ZnTiSn(PO4)3 (R3c)
functional: r2SCAN+U
field gradient Vzz (Zn): -1.99 ×10²¹ V/m²
field gradient's asymmetry (Zn): 0.00
quadrupole coupling size (Zn): 5.87 MHz
highest NQR line (Zn): 1.76 MHz
field gradient Vzz (Ti): -9.15 ×10²¹ V/m²
field gradient's asymmetry (Ti): 0.00

MnSi4P4 (P1, #1)
functional: r²SCAN
nearest neighbours (Si–P): 2.22 Å
nearest neighbours (Mn–P): 2.31 Å

Rb2Nb3F9 (C2/m)
functional: r²SCAN
energy of formation: -3.03 eV/atom

NaSn2VCl8 (P2/m)
functional: r2SCAN+U+rVV10
net moment: 0.00 μB/atom

Sr2PbCdCl8 (P2/m)
functional: HSE
calculated band gap: 4.88 eV

Mo5NiIr4 (P4/mmm, #123)
functional: r²SCAN
absorption of a small sphere in water (400 to 700 nm): 8.2 μm²/μm³
absorption of a small sphere in water (700 to 1350 nm): 3.1 μm²/μm³

NpF5 (C2/c, #15)
functional: r2SCAN+rVV10
net moment: 0.33 μB/atom

C13H9BCl3N (P-1, #2)
functional: r2SCAN+rVV10
quadrupole coupling size (N): 2.05 MHz
highest NQR line (N): 1.94 MHz